Formula; Case; Theory; Remark; Result
aqueous Si-N bond scission in Si(NH2)2(OH)-NH2 (a cluster representing silicon nitride) by H3PO4 in the presence of H3O⁺; with 3 extra water molecules treated explicitly, 1 mol L⁻¹ preassembled etchant, via an associative pathway; r2SCAN-D4/SMD//B3LYP-D4; "this method missed its lab check; the change with temperature is unreliable; ωB97M-V's Si-N barriers are far below those from measured etch rates"; "log10 of the Eyring rate per bond in s⁻¹ (80 °C, 1 mol/L of preassociated etchant) 6.8; log10 of the Eyring rate per bond in s⁻¹ (160 °C, 1 mol/L of preassociated etchant) 8.2"
aqueous cleavage of the Al-O bond of Al(OH)2(H2O)-OSi(OH)3 (a cluster model of a silicate of Al) by two HF; 1 M pre-complexed etchant, +3 explicit H2O, new metal-ligand bond forms first; r2SCAN-D4/SMD//B3LYP-D4; "this method missed its lab check; the metal has fewer neighbors than in many solids, so may react far more easily than its film; the metal may hold too few waters; ωB97M-V's barriers on metals are below measured ones; forms with a further bridge, which can be much lower, were left out"; log10 of the Eyring rate per bond in s⁻¹ (25 °C, 1 mol/L of preassociated etchant) 5.7
aqueous-phase scission of the silicon–germanium bond in SiH2F-GeH3 (a molecular model for SiGe) by the F⁻ ion; 3 additional explicit water molecules, 1 M etchant, associative mechanism; ωB97M-V/C-PCM//B3LYP-D4; "this method missed its lab check; the change with temperature is unreliable; ωB97M-V's barriers for Ge and SiGe are far above those from measured etch rates"; log10 of the Eyring rate per bond in s⁻¹ (80 °C, 1 mol/L of etchant) 6.0
H3O⁺-assisted hydrolysis of Si(OH)2F–OSi(OH)3 (a cluster mimicking SiO2) at the Si–O bond in water; without additional explicit water molecules, etchant 1 mol L⁻¹, associative route; PBE0-D3(BJ)/SMD//B3LYP-D4; "this method missed its lab check; the change with temperature is unreliable; with so few waters the barrier may be far off"; "log10 of the Eyring rate per bond in s⁻¹ (80 °C, 1 mol/L of etchant) -2.5; log10 of the Eyring rate per bond in s⁻¹ (160 °C, 1 mol/L of etchant) 0.2"
HF2⁻-induced splitting of Zr(OH)3-OZr(OH)3 (ZrO2 model cluster) at its Zr–O bond under aqueous conditions; 1 extra explicit water, etchant concentration 1 mol dm⁻³, route on which the metal binds the new group first; r2SCAN-D4/SMD//B3LYP-D4; "this method missed its lab check; the change with temperature is unreliable; the metal has fewer neighbors than in many solids, so may react far more easily than its film; the metal may hold too few waters; with so few waters the barrier may be far off; ωB97M-V's barriers on metals are below measured ones; forms with a further bridge, which can be much lower, were left out"; log10 of the Eyring rate per bond in s⁻¹ (80 °C, 1 mol/L of etchant) 5.0
the aqueous oxidation of the Si-H bond of SiH(GeH3)2-H (a cluster model of SiGe) by ClO⁻; 3 further explicit waters, etchant at 1 mol/L, multistep oxidation; LC-ωPBE-D3(BJ)/SMD//B3LYP-D4; "this method missed its lab check; the change with temperature is unreliable; only the oxidant's O transfer was searched, and its Cl transfer may be much faster"; log10 of the Eyring rate per bond in s⁻¹ (80 °C, 1 mol/L of etchant) -7.7
Si–Si bond scission in Si(SiH3)2F-SiH3 (Si cluster model) by aqueous F⁻ in the presence of NH4⁺; with 3 extra water molecules treated explicitly, 1 mol L⁻¹ preassembled etchant, via an associative pathway; LC-ωPBE-D3(BJ)/SMD//B3LYP-D4; "this method missed its lab check; the change with temperature is unreliable; B3LYP-D4 and ωB97M-V disagree, so the saddle may be misplaced"; log10 of the Eyring rate per bond in s⁻¹ (80 °C, 1 mol/L of preassociated etchant) -2.6
H2F3⁻-mediated aqueous-phase cleavage of the Si-O bond at Si(OH)2-O in the ring Si(OH)2O(SiH2O)4, standing for SiO2; 3 additional explicit water molecules, 1 M etchant, associative mechanism; r2SCAN-D4/SMD//B3LYP-D4; "this method missed its lab check; the change with temperature is unreliable"; log10 of the Eyring rate per bond in s⁻¹ (80 °C, 1 mol/L of etchant) 6.7
HF2⁻-induced splitting of Si(OH)3-OSiH3 (SiO2 model cluster) at its Si–O bond under aqueous conditions; 6 additional explicit water molecules, 1 M etchant, associative mechanism; PBE0-D3(BJ)/SMD//B3LYP-D4; "this method missed its lab check; the change with temperature is unreliable"; log10 of the Eyring rate per bond in s⁻¹ (80 °C, 1 mol/L of etchant) 3.1
the aqueous oxidation of the Ge-Ge bond of Ge(GeH3)3-GeH3 (a cluster model of germanium) by H2O2; 3 further explicit waters, etchant at 1 mol/L, one-step oxidation; PBE0-D3(BJ)/SMD//B3LYP-D4; "this method missed its lab check; another saddle is lower in this method; ωB97M-V's barriers for Ge and SiGe are far above those from measured etch rates"; log10 of the Eyring rate per bond in s⁻¹ (25 °C, 1 mol/L of etchant) -16.0
Ge-Si bond oxidation by H2O2 + F⁻ (aqueous, SiGe cluster model Ge(SiH3)2(OH)-SiH3); 3 more explicit waters, c(etchant) = 1 mol/L, etchant preassembled, oxidation in multiple steps; PBE0-D3(BJ)/SMD//B3LYP-D4; "this method missed its lab check; the change with temperature is unreliable; ωB97M-V's barriers for Ge and SiGe are far above those from measured etch rates"; log10 of the Eyring rate per bond in s⁻¹ (80 °C, 1 mol/L of preassociated etchant) 1.7
cleavage of the B–O bond in the borosilicate glass model cluster B(OH)2-OSi(OH)3 by aqueous H3PO4; 4 additional explicit water molecules, 1 M etchant, associative mechanism; ωB97M-V/C-PCM//B3LYP-D4; "this method missed its lab check; the change with temperature is unreliable"; "log10 of the Eyring rate per bond in s⁻¹ (80 °C, 1 mol/L of etchant) 2.8; log10 of the Eyring rate per bond in s⁻¹ (160 °C, 1 mol/L of etchant) 2.6"
aqueous HO2⁻ etching of the Ti-N bond in TiF3-NH2, the O-O bond of the etchant unbroken (cluster model of oxidised TiN_x surfaces); pathway with the entering group first bound to the metal, at 1 M etchant with 3 more explicit waters; ωB97M-V/C-PCM//B3LYP-D4; "this method missed its lab check; the change with temperature is unreliable; the metal has fewer neighbors than in many solids, so may react far more easily than its film; the metal may hold too few waters; ωB97M-V's barriers on metals are below measured ones"; log10 of the Eyring rate per bond in s⁻¹ (80 °C, 1 mol/L of etchant) 8.1
silicon nitride Si-N scission by OH⁻ with N(CH3)4⁺ (aqueous, cluster model Si(NH2)2(OH)-N(SiH3)2); with 3 extra water molecules treated explicitly, 1 mol L⁻¹ preassembled etchant, via an associative pathway; r2SCAN-D4/SMD//B3LYP-D4; "this method missed its lab check; the change with temperature is unreliable; ωB97M-V's Si-N barriers are far below those from measured etch rates"; log10 of the Eyring rate per bond in s⁻¹ (80 °C, 1 mol/L of preassociated etchant) 3.6
cleavage of the Ge-H bond of Ge(GeH3)3-H (a cluster model of germanium) by OH⁻ with N(CH3)4⁺ in aqueous solution; direct reaction with 1 M pre-associated etchant without forming an adduct, 3 extra explicit solvent waters; PBE0-D3(BJ)/SMD//B3LYP-D4; "this method missed its lab check; the change with temperature is unreliable; ωB97M-V's barriers for Ge and SiGe are far above those from measured etch rates"; log10 of the Eyring rate per bond in s⁻¹ (80 °C, 1 mol/L of preassociated etchant) -5.1
HF2⁻-induced splitting of SiF3-OSi(OH)3 (SiO2 model cluster) at its Si–O bond under aqueous conditions; 4 additional explicit water molecules, 1 M etchant, associative mechanism; PBE0-D3(BJ)/SMD//B3LYP-D4; "this method missed its lab check; the change with temperature is unreliable"; log10 of the Eyring rate per bond in s⁻¹ (80 °C, 1 mol/L of etchant) 8.6
the aqueous cleavage of the Si-Ge bond of SiH-Ge at a corner of a ten-atom cage cut from silicon and capped with H, as on a (111) face, with Si elsewhere (a cluster model of SiGe) by HF2⁻; 3 further explicit waters, etchant at 1 mol/L, associative path; PBE0-D3(BJ)/SMD//B3LYP-D4; "this method missed its lab check; the change with temperature is unreliable; rough, as its top isn't a saddle; ωB97M-V's barriers for Ge and SiGe are far above those from measured etch rates"; log10 of the Eyring rate per bond in s⁻¹ (80 °C, 1 mol/L of etchant) -3.4
the aqueous cleavage of the Zn-O bond of Zn(OH)(H2O)2-OGa(OH)2(H2O) (a cluster model of an oxide of In, Ga, Zn or Sn, such as IGZO or ITO) by oxalic acid; 3 further explicit waters, etchant at 1 mol/L, a path on which the metal first binds the new group; r2SCAN-D4/SMD//B3LYP-D4; "this method missed its lab check; the change with temperature is unreliable; the metal has fewer neighbors than in many solids, so may react far more easily than its film; the metal may hold too few waters; ωB97M-V's barriers on metals are below measured ones; forms with a further bridge, which can be much lower, were left out"; log10 of the Eyring rate per bond in s⁻¹ (80 °C, 1 mol/L of etchant) 8.1
silicon nitride Si-N scission by OH⁻ with N(CH3)4⁺ (aqueous, cluster model SiH(OH)2-NHSiH3); with 3 extra water molecules treated explicitly, 1 mol L⁻¹ preassembled etchant, via an associative pathway; LC-ωPBE-D3(BJ)/SMD//B3LYP-D4; "this method missed its lab check; the change with temperature is unreliable; ωB97M-V's Si-N barriers are far below those from measured etch rates"; log10 of the Eyring rate per bond in s⁻¹ (80 °C, 1 mol/L of preassociated etchant) 3.6
the aqueous oxidation of the Si-Si bond of SiH2-SiH2 in the ring SiH2(SiH2)5 (a cluster model of amorphous silicon) by H2O2; 3 further explicit waters, etchant at 1 mol/L, multistep oxidation; ωB97M-V/C-PCM//B3LYP-D4; "this method missed its lab check; the change with temperature is unreliable"; log10 of the Eyring rate per bond in s⁻¹ (80 °C, 1 mol/L of etchant) -9.4
aqueous-phase scission of the silicon–oxygen bond in SiF3-OSiH3 (a molecular model for SiO2) by the F⁻ ion; 6 additional explicit water molecules, 1 M etchant, associative mechanism; ωB97M-V/C-PCM//B3LYP-D4; "this method missed its lab check; the change with temperature is unreliable"; log10 of the Eyring rate per bond in s⁻¹ (80 °C, 1 mol/L of etchant) 7.4
aqueous cleavage of the Si-O bond of Si(OH)3-OB(OH)2 (a cluster model of borosilicate glass) by HF2⁻ with NH4⁺; with 3 extra water molecules treated explicitly, 1 mol L⁻¹ preassembled etchant, via an associative pathway; PBE0-D3(BJ)/SMD//B3LYP-D4; "this method missed its lab check; the change with temperature is unreliable"; log10 of the Eyring rate per bond in s⁻¹ (80 °C, 1 mol/L of preassociated etchant) 5.3
Zr-O bond scission by aqueous HF2⁻ in Zr(OSiH3)2(OH)-OSiH3 (a model cluster for Zr silicate); pathway with the entering group first bound to the metal, at 1 M etchant with 3 more explicit waters; ωB97M-V/C-PCM//B3LYP-D4; "this method missed its lab check; the change with temperature is unreliable; another path, with a much lower barrier, may be taken instead; the metal has fewer neighbors than in many solids, so may react far more easily than its film; the metal may hold too few waters; ωB97M-V's barriers on metals are below measured ones; forms with a further bridge, which can be much lower, were left out"; log10 of the Eyring rate per bond in s⁻¹ (80 °C, 1 mol/L of etchant) 2.5
aqueous-phase oxidation of the Ge-Ge bond of GeH2(GeH3)-GeH3 (Ge cluster model) by H2O2 + HF; +3 explicit H2O, [preassociated etchant] = 1 M, one-step oxidation; ωB97M-V/C-PCM//B3LYP-D4; "this method missed its lab check; the change with temperature is unreliable; B3LYP-D4 and ωB97M-V disagree, so the saddle may be misplaced; probably too high, as this functional overestimates saddles with a long O-O bond; ωB97M-V's barriers for Ge and SiGe are far above those from measured etch rates"; log10 of the Eyring rate per bond in s⁻¹ (80 °C, 1 mol/L of preassociated etchant) -13.3